The (11-20) surface of LiPt (P-6m2) (6.9 Å film) was studied in PBE, where its γ_surf equals 1.45 J m-2. The (11-20) surface of Sr2N (R-3m) (7.6 Å film) was studied in LDA, where its ionization potential equals 0.98 eV. Within PBE, N substituting for C (next to 3 Hf and 3 Ta) in HfTa2C3 (P-3m1) (1 in 12) is found to have a density of states within about 0.4 eV of the Fermi energy of 0.282 states/eV per atom. Within PET-OMAD-S (machine-learned potential), intermetallic Au2In3Sn (R3m) (remark: without LO-TO splitting) is found to have a maximum zone-center phonon frequency (no LO-TO splitting) of 131 cm-1. Within optB88-vdW, the zirconium hafnium titanium oxide ZrHf2TiO8 (P-1) is found to have a volume of 12.3 Å³ per atom. the tungsten zirconium silicide W3Zr2Si4 (C2/m) was studied in r²SCAN, where its density of states within about 0.4 eV of the Fermi energy equals 0.482 states/eV per atom. Within LDA, GeSnSi2O8 (Immm) is found to have a volume of 9.1 Å³ per atom. intermetallic Ta3Nb4W (Pmmm) was studied in PET-OMat-S (machine-learned potential), where its G_H equals 24.38 GPa, its aggregate Young's modulus Y (VRH) equals 70.07 GPa, its largest normal-mode wavenumber at the simulation cell's Brillouin-zone center equals 202.9 cm-1, its energy of mixing ΔE_mix (reference states: Ta3W5 and Ta3Nb5, both in space group Pmmm) equals 18.12 meV/atom, its Poisson's ratio (Hill) equals 0.437 and its longitudinal acoustic velocity (polycrystalline average) equals 4.147 km/s.